Simulation summary

## FeNi8Pt2, thin (100)-oriented layer, about 12 Å thick (on the ordered crystal's own axes), with Pd for the outermost Pt
DFT-r2SCAN results
density of states within about 0.2 eV of the Fermi level: 0.871 states/eV per atom
spin polarisation near the Fermi level: -61.86 %
largest spin moment on one atom: 3.106 μB

## MnScSi (001) surface in P4/nmm, tetragonal, 13.3 Å film
DFT-HSE06 results
density of states within about 0.2 eV of the Fermi level: 0.260 states/eV per atom
spin polarisation near the Fermi level: -26.03 %
largest spin moment on one atom: 2.666 μB

## La2MgNbO6 (11-20) surface in R-3, rhombohedral, 8.6 Å film
DFT-HSE06 results
density of states within about 0.2 eV of the Fermi level: 0.291 states/eV per atom

## Ag4Ga5Zn2 (001) surface in C2/m, monoclinic, 12.6 Å film
BEEF-vdW results
remark: doubtful
density of states within about 0.2 eV of the Fermi level: 0.287 states/eV per atom

## copper germanide in I4/mmm, tetragonal
DFT-r2SCAN results
density of states within about 0.2 eV of the Fermi level: 0.245 states/eV per atom
mean Fermi velocity: 8.948 10⁵ m/s

## CrRh3 (100) surface in I4/mmm, tetragonal, 7.5 Å film
DFT-r2SCAN results
density of states within about 0.2 eV of the Fermi level: 1.283 states/eV per atom
spin polarisation near the Fermi level: 31.44 %
largest spin moment on one atom: 3.399 μB

## OZr2 (11-20) surface in P-3m1, trigonal, 4.9 Å film
HSE12 results
density of states within about 0.2 eV of the Fermi level: 0.580 states/eV per atom

## CNNb2Ta2 (11-20) surface in P3m1, trigonal, 9.3 Å film
BEEF-vdW results
density of states within about 0.2 eV of the Fermi level: 0.685 states/eV per atom

## Hf2TaSe4Te2 in C2/m, sheet, 2 layers
HSE06+D3(BJ) results
density of states within about 0.2 eV of the Fermi level: 0.261 states/eV per atom

## CsSbSn in C2/m, monoclinic
r2SCAN+SOC results
density of states within about 0.2 eV of the Fermi level: 0.105 states/eV per atom

## In2MgSr3, thin (110)-oriented layer, about 9 Å thick, with Sn for the outermost In
DFT-r2SCAN results
density of states within about 0.2 eV of the Fermi level: 0.612 states/eV per atom

## NSc2, thin (001)-oriented layer, about 7 Å thick
vdW-DF3-opt1 results
density of states within about 0.2 eV of the Fermi level: 1.129 states/eV per atom

## Ga5La4Y in P4/mmm, tetragonal
DFT-PBEsol results
density of states within about 0.2 eV of the Fermi level: 0.584 states/eV per atom
shear modulus (Hill average): 30.87 GPa
Young's modulus (Hill average): 79.30 GPa
elastic constant C11: 84.95 GPa
elastic constant C12: 47.53 GPa
elastic constant C13: 51.06 GPa

## IrMgSc2 (110) surface in P4/mmm, tetragonal, 17.6 Å film
r2SCAN+SOC results
remark: doubtful
density of states within about 0.2 eV of the Fermi level: 0.575 states/eV per atom

## Pt3Cu, (110) film, about 10 Å thick ({100} on the underlying cubic axes), with Ti for the outermost Pt
DFT-r2SCAN results
density of states within about 0.2 eV of the Fermi level: 0.717 states/eV per atom
spin polarisation near the Fermi level: 25.60 %
largest spin moment on one atom: 1.257 μB

## ErOs2Si2 (100) surface in I4/mmm, tetragonal, 4.1 Å film
SCAN+rVV10 results
remark: doubtful
density of states within about 0.2 eV of the Fermi level: 0.702 states/eV per atom

## Co3Si (100) surface in Pmmn, orthorhombic, 7.9 Å film
r2SCAN+rVV10 results
density of states within about 0.2 eV of the Fermi level: 0.581 states/eV per atom
spin polarisation near the Fermi level: -46.67 %
largest spin moment on one atom: 1.720 μB

## LaYAgAl in P4mm, (110) surface, 7.6 Å film
DFT-HSE06 results
density of states within about 0.2 eV of the Fermi level: 0.625 states/eV per atom

## GeNSr2Zn in P21/m, monoclinic
optB88-vdW results
density of states within about 0.2 eV of the Fermi level: 0.540 states/eV per atom

## BiMg8 (110) surface in I4/mmm, tetragonal, 13.7 Å film
optB86b-vdW results
density of states within about 0.2 eV of the Fermi level: 0.503 states/eV per atom

## Mg2PtSr in Cmcm, orthorhombic
DFT (LDA) results
density of states within about 0.2 eV of the Fermi level: 0.536 states/eV per atom

## InPdPtSc (110) surface in F-43m, cubic, 4.6 Å film
r2SCAN+SOC results
remark: doubtful
density of states within about 0.2 eV of the Fermi level: 0.523 states/eV per atom

## In2PdSc (001) surface in Cmcm, orthorhombic, 7.3 Å film
DFT-r2SCAN results
density of states within about 0.2 eV of the Fermi level: 0.604 states/eV per atom

## Al3Co2Cu (101) surface in P4/mmm, tetragonal, 8.1 Å film
HSE12s results
remark: doubtful: the cells may be in different spin or electronic states, so their differences needn't come from the stated change
density of states within about 0.2 eV of the Fermi level: 0.249 states/eV per atom